DFT results

Compound	Space group	Case	Theory	Density [g/cm³]	Mean distance to the nearest neighbour [Å]	Shortest distance from Ir to its first shell of neighbours [Å]	Longest distance from Ir to its first shell of neighbours [Å]	Mean transverse strain [%]
cubic IrFe4Ti	F-43m	+2.4% uniaxial deformation along [001]	PBEsol	10.72	2.438	2.717	2.858	-0.755